Computed values

Formula	System	Method	Remark	Result
Ru (0001), bare	inhibitor layer of methanesulfonic acid (bound by MeSO3H → CH3SO3* + ½ H2), cell footprint 1.57 nm²	rev-vdW-DF2//r2SCAN+rVV10	r2SCAN+rVV10 missed its lab check on layers' densities and losses	ΔE per molecule added, θ = 0 → 0.6 nm⁻² -1.87 eV; ΔE per molecule added, θ = 0.6 → 1.3 nm⁻² -1.85 eV; ΔE per molecule added, θ = 1.3 → 1.9 nm⁻² -1.81 eV; ΔE per molecule added, θ = 1.9 → 2.5 nm⁻² -1.80 eV; ΔE per molecule added, θ = 2.5 → 3.2 nm⁻² -1.71 eV; ΔE per molecule added, θ = 3.2 → 3.8 nm⁻² -1.72 eV
W (110), bare	inhibitor layer of 1,3-diisopropylimidazol-2-ylidene (bound by IiPr → C9H15N2* + ½ H2), cell footprint 1.48 nm²	optB88-vdW//r2SCAN+rVV10	r2SCAN+rVV10 missed its lab check on layers' densities and losses	ΔE per molecule added, θ = 0 → 0.7 nm⁻² -3.24 eV; ΔE per molecule added, θ = 0.7 → 1.3 nm⁻² -3.12 eV; ΔE per molecule added, θ = 1.3 → 2 nm⁻² -1.32 eV
amorphous HfO$_2$ with 6.7 OH/nm²	inhibitor layer of pyridine (bound by pyridine → pyridine*), cell footprint 1.19 nm²	r2SCAN+rVV10	this method missed its lab check on layers' densities and losses; one more molecule would fit; one patch of a glass that a learned potential made; this layer may not form	ΔE per molecule added, θ = 0.8 → 1.7 nm⁻² -0.91 eV; ΔE per molecule added, θ = 1.7 → 2.5 nm⁻² -0.67 eV
Mo (110), bare	inhibitor layer of diethyl disulfide (bound by Et2S2 → 2 C2H5S*), cell footprint 1.54 nm²	RPBE//r2SCAN+rVV10	r2SCAN+rVV10 missed its lab check on layers' densities and losses	ΔE per molecule added, θ = 0 → 0.7 nm⁻² -3.93 eV; ΔE per molecule added, θ = 0.7 → 1.3 nm⁻² -3.74 eV; ΔE per molecule added, θ = 1.3 → 2 nm⁻² -3.10 eV; ΔE per molecule added, θ = 2 → 2.6 nm⁻² -1.80 eV; ΔE per molecule added, θ = 2.6 → 3.3 nm⁻² -0.28 eV
bare monoclinic WO3(001)	ordered monolayer of the thiol C4H10S (R-SH → RS* + H*, R = butyl, H* on a surface anion)	r2SCAN+rVV10 on rev-vdW-DF2 geometries	not checked against measurements; a small difference, which magnifies errors; at one density or more, protons moved, so the layer isn't quite the equation's product	incremental reaction energy per added molecule (1.84 → 3.69 nm⁻², negative if exothermic) -1.2 eV
Cu$_2$O(100) slab with 5.6 bridge-bonded OH per nm² (native Cu oxide model)	inhibitor layer of (dimethylamino)trimethylsilane (bound by SiMe3(NMe2) + H* → SiC3H9* + C2H7N), cell footprint 1.43 nm²	HSE06-D3(BJ)//r2SCAN+rVV10	r2SCAN+rVV10 missed its lab check on layers' densities and losses	ΔE per molecule added, θ = 0 → 0.7 nm⁻² -1.21 eV; ΔE per molecule added, θ = 0.7 → 1.4 nm⁻² -1.24 eV; ΔE per molecule added, θ = 1.4 → 2.1 nm⁻² -1.04 eV; ΔE per molecule added, θ = 2.1 → 2.8 nm⁻² -0.96 eV; ΔE per molecule added, θ = 2.8 → 3.5 nm⁻² 0.90 eV
hydroxylated m-ZrO$_2$($\bar{1}$11) slab carrying 4.5 bridging OH per nm²	inhibitor layer of 3-hexyne (bound by hexyne + H* → C6H11*), cell footprint 1.33 nm²	ωB97M-V//r2SCAN+rVV10	r2SCAN+rVV10 missed its lab check on layers' densities and losses; sensitive to the site; this layer may not form	ΔE per molecule added, θ = 0 → 0.8 nm⁻² -1.86 eV; ΔE per molecule added, θ = 0.8 → 1.5 nm⁻² -1.99 eV; ΔE per molecule added, θ = 1.5 → 2.3 nm⁻² -1.83 eV; ΔE per molecule added, θ = 2.3 → 3 nm⁻² -1.90 eV; ΔE per molecule added, θ = 3 → 3.8 nm⁻² -1.04 eV
amorphous Ta$_2$O$_5$ with 4.7 OH/nm²	inhibitor layer of (dimethylamino)trimethylsilane (bound by SiMe3(NMe2) + H* → SiC3H9* + C2H7N), cell footprint 1.27 nm²	rev-vdW-DF2//r2SCAN+rVV10	r2SCAN+rVV10 missed its lab check on layers' densities and losses; one patch of a glass that a learned potential made; the slab has a lower form	ΔE per molecule added, θ = 0 → 0.8 nm⁻² -1.10 eV; ΔE per molecule added, θ = 0.8 → 1.6 nm⁻² -1.02 eV; ΔE per molecule added, θ = 1.6 → 2.4 nm⁻² -1.00 eV; ΔE per molecule added, θ = 2.4 → 3.1 nm⁻² -1.03 eV; ΔE per molecule added, θ = 3.1 → 3.9 nm⁻² -0.38 eV; ΔE per molecule added, θ = 3.9 → 4.7 nm⁻² 1.90 eV
bare Cu(111)	inhibitor layer of p-toluidine (bound by toluidine → C7H8N* + ½ H2), 1.48 nm² cell	optB88-vdW//r2SCAN+rVV10	r2SCAN+rVV10 missed its lab check on layers' densities and losses	ΔE per molecule added, θ = 0 → 0.7 nm⁻² -0.28 eV; ΔE per molecule added, θ = 0.7 → 1.3 nm⁻² -0.32 eV; ΔE per molecule added, θ = 1.3 → 2 nm⁻² -0.39 eV; ΔE per molecule added, θ = 2 → 2.7 nm⁻² -0.52 eV; ΔE per molecule added, θ = 2.7 → 3.4 nm⁻² -0.59 eV; ΔE per molecule added, θ = 3.4 → 4 nm⁻² -0.53 eV
clean TiN (100) facet	inhibitor layer of ethanethiol (bound by EtSH → C2H5S* + ½ H2), cell footprint 1.78 nm²	r2SCAN+rVV10	this method missed its lab check on layers' densities and losses	ΔE per molecule added, θ = 0 → 0.6 nm⁻² -1.40 eV; ΔE per molecule added, θ = 0.6 → 1.1 nm⁻² -1.40 eV; ΔE per molecule added, θ = 1.1 → 1.7 nm⁻² -1.41 eV; ΔE per molecule added, θ = 1.7 → 2.2 nm⁻² -1.38 eV; ΔE per molecule added, θ = 2.2 → 3.4 nm⁻² -1.34 eV; ΔE per molecule added, θ = 3.4 → 3.9 nm⁻² -1.29 eV
SiO$_2$(101) (α-cristobalite, 4.9 single Si-OH/nm²)	ordered monolayer of the silanetriol C12H12O3Si (O-H* + R-Si(OH)3 → O-Si(OH)2R* + H2O, R = biphenyl-4-yl)	r2SCAN+rVV10 on rev-vdW-DF2 geometries	not checked against measurements; the silanes aren't cross-linked; a small difference, which magnifies errors; at one density or more, includes a rearrangement of the surface	incremental reaction energy per added molecule (2.45 → 4.90 nm⁻², negative if exothermic) -0.9 eV
Pt (111), bare	inhibitor layer of butanal (bound by butanal → C4H7O* + ½ H2), cell footprint 1.67 nm²	rev-vdW-DF2//r2SCAN+rVV10	r2SCAN+rVV10 missed its lab check on layers' densities and losses	ΔE per molecule added, θ = 0 → 0.6 nm⁻² -1.18 eV; ΔE per molecule added, θ = 0.6 → 1.2 nm⁻² -1.12 eV; ΔE per molecule added, θ = 1.2 → 1.8 nm⁻² -1.18 eV; ΔE per molecule added, θ = 1.8 → 2.4 nm⁻² -1.11 eV; ΔE per molecule added, θ = 2.4 → 3.6 nm⁻² -1.21 eV; ΔE per molecule added, θ = 3.6 → 4.2 nm⁻² -1.14 eV